DFT results

Crystal  Space group  System  Method  Remark  Result  measured
rhombohedral PbCaO$_3$  R3c  -  DD-r²SCANH with spin-orbit coupling  -  calculated VBM–CBM gap 2.36 eV  -
famatinite Cu3SbS4  I-42m  -  DFT (r2SCAN)  -  magnetic moment 0.00 Bohr magnetons per atom  -
TaFeAl2  P4/nmm  -  DFT (r2SCAN)  -  magnetic moment 0.00 Bohr magnetons per atom  -
orthorhombic V$_8$B  Cmcm  double counting: fixed, bands: r2scan, kelvin: 600  r²SCAN+DMFT at 600 K with a fixed double counting, paramagnetic  -  DMFT bandgap E$_g$ in the PM phase 0.0 eV; effective mass enhancement from dynamical mean-field theory 1.29; Sommerfeld constant per formula unit calculated within DMFT 38.3 mJ/(mol K²); largest dynamically screened local magnetic moment along a single axis in the paramagnetic phase (DMFT) 0.30 μ_B; maximum DMFT instantaneous local moment √⟨m_z²⟩ 1.90 μ_B  -
Sc3TiMnP5  P-3m1  -  r²SCAN+rVV10  -  V/N 17.3 Å³ per atom  -
cubic AlLaCa$_3$As$_4$  P$\bar{4}$3n  -  DFT (r2SCAN)  -  V/N 26.3 Å³ per atom  -
PtSc2S4  R-3m  -  r²SCAN+rVV10  -  formation enthalpy -1.43 eV atom⁻¹  -
hexagonal YCaTe$_2$  P6$_3$/mmc  -  r²SCAN+rVV10  -  V/N 30.3 Å³ per atom  -
monoclinic TeO$_2$(010) surface  P2$_1$/c  -  r²SCAN+rVV10  -  specific surface energy 0.21 J/m²  -
orthorhombic BNO$_4$(100) surface  Pbcm  -  r²SCAN+rVV10  -  specific surface energy 0.16 J/m²  -
tetragonal PtFe$_3$MnB$_4$  P4$_2$mc  -  DFT (r2SCAN)  -  density ρ 9.30 g/cc; signed distance to the hull of all other phases (positive above) 52 meV per atom; cohesive energy 5.59 eV atom⁻¹; density of states at the Fermi energy 0.47 per eV per atom  -
SrSiB2O6  P212121  -  DFT (r2SCAN)  -  formation enthalpy -2.92 eV atom⁻¹  -
Ti2FeRh2Sn2  R3m  -  DFT (r2SCAN)  -  maximum magnetic moment on an individual atom 2.15 μ_B; volume magnetization μ$_{0M}$ 0.00 T; absolute value of the spin polarization at E$_F$ 0.00 %; energy gain of the FM state over the most stable alternative spin configuration -60 meV per magnetic atom  -
LaTi4Pd2  P4/nmm  -  DFT (r2SCAN)  the magnetic order is undecided  maximum magnetic moment on an individual atom 0.81 μ_B; volume magnetization μ$_{0M}$ 0.12 T; absolute value of the spin polarization at E$_F$ 20 %; energy gain of the FM state over the most stable alternative spin configuration -19 meV per magnetic atom  -
TmAl3C3  P63/mmc  -  DFT (r2SCAN)  4f moments left out  magnetic moment 0.00 Bohr magnetons per atom  -
K2CoO3  Cmcm  -  DFT (r2SCAN)  -  V/N 14.8 Å³ per atom  -
orthorhombic IrO$_2$  Pnma  -  DFT (r2SCAN)  -  formation enthalpy -0.82 eV atom⁻¹  IrO2 (P42/mnm): formation enthalpy = -241.5 kJ/mol, or -0.8343 eV/atom (298 K)
monoclinic TiHf$_2$N$_4$  P2$_1$/c  -  DFT (r2SCAN)  -  density ρ 9.85 g/cc; signed distance to the hull of all other phases (positive above) 41 meV per atom; cohesive energy 7.00 eV atom⁻¹; density of states at the Fermi energy 0.03 per eV per atom  -
rhombohedral FeMnO$_3$(2$\bar{1}$$\bar{1}$3) surface  R3  -  DFT (r2SCAN)  -  specific surface energy 1.27 J/m²  -
orthorhombic Li$_2$GeIrO$_6$  Pnn2  -  DFT (r2SCAN)  -  energy gain of the FM state over the most stable alternative spin configuration -83 meV per magnetic atom  -
Na5Ni5Al8O24  Amm2  (100) surface  DFT (r2SCAN)  -  specific surface energy 0.44 J/m²  -
monoclinic MoNbCa$_2$O$_6$  P2$_1$/c  -  hybrid DFT (HSE06)  -  maximum magnetic moment on an individual atom 1.58 μ_B; volume magnetization μ$_{0M}$ 0.00 T; energy gain of the FM state over the most stable alternative spin configuration -42 meV per magnetic atom  -
alpha-B$_2$O$_3$  P3$_1$21  -  diffusion Monte Carlo on cohesion (with LDA's fixed nodes)  -  atomisation energy per atom calculated with diffusion QMC 6.70 eV atom⁻¹  cohesive energy = 6.4718 eV per atom (hexagonal, 0 K)
orthorhombic InFeMg$_3$N$_4$  Pna2$_1$  -  DFT (r2SCAN)  -  maximum magnetic moment on an individual atom 3.33 μ_B; volume magnetization μ$_{0M}$ 0.00 T; energy gain of the FM state over the most stable alternative spin configuration -513 meV per magnetic atom  -